Sn2CdS2Se [P3m1]; PET-MAD-S 1.6 (machine-learned potential); bulk elastic modulus: 55 GPa
HfZr4Au [P4/mmm]; PET-OMAD-S (machine-learned potential); bulk elastic modulus: 98 GPa
CdGa4P4S [R3m]; GGA-PBEsol; bulk elastic modulus: 80 GPa
ordered Hg0.5Zn0.5Se [I-42d]; GGA-PBEsol; bulk elastic modulus: 58 GPa
Mg2HgP2 [P3m1]; GGA-PBEsol; bulk elastic modulus: 66 GPa
BaMgAu2 [R-3m]; GGA-PBEsol; bulk elastic modulus: 48 GPa
ordered Ba0.5Sr0.5CuSb [Imm2]; SevenNet-l3i5 (machine-learned potential); bulk elastic modulus: 45 GPa
Ti2MoPd [P4/mmm]; HSE; bulk elastic modulus: 176 GPa
Ca2ZnO3 [P21/m]; rigid-ion Morse (force field); bulk elastic modulus: 127 GPa
LiFe2IO6 [R3]; GGA-PBEsol; bulk elastic modulus: 81 GPa
Zr4N [Pm-3m]; GGA-PBEsol; bulk elastic modulus: 145 GPa
Ti4Ru3Al [P4/mmm]; PET-OMAD-S (machine-learned potential); bulk elastic modulus: 172 GPa
Li4MgZn3As4 [P-43m]; PET-MAD-S 1.6 (machine-learned potential); bulk elastic modulus: 55 GPa
AsP5 [Cm]; PET-MAD-S 1.6+D3(BJ) (machine-learned potential); bulk elastic modulus: 24 GPa
HfAu5Al [P4/mmm]; SevenNet-0 (machine-learned potential) (remark: doubtful: it relaxed to a cell whose proportions differ from the given one's by over 8%); bulk elastic modulus: 114 GPa
RhB [P63/mmc]; PET-OMAD-S (machine-learned potential); bulk elastic modulus: 290 GPa
Ba2ZnAgN [P4/mmm]; HSE; bulk elastic modulus: 41 GPa
CuPt4Al5 [P4/m]; PET-MAD-S 1.6 (machine-learned potential) (remark: doubtful: it relaxed to a cell whose proportions differ from the given one's by over 8%); bulk elastic modulus: 152 GPa
YNi2In [P63/mmc]; GGA-PBEsol; bulk elastic modulus: 107 GPa
Au2Al2Se3S [P1]; GGA-PBEsol; bulk elastic modulus: 69 GPa
ordered Nb0.25Ta0.75 [P42/mmc]; HSE; bulk elastic modulus: 203 GPa
Tl4GeBi2S [I-42m]; SevenNet-l3i5 (machine-learned potential); bulk elastic modulus: 37 GPa
Ta4Cr3RuN4 [I4mm]; PET-OMat-S (machine-learned potential); bulk elastic modulus: 292 GPa
ordered Mg0.6Zn0.4S0.2Te0.8 [Cm]; GGA-PBEsol; bulk elastic modulus: 45 GPa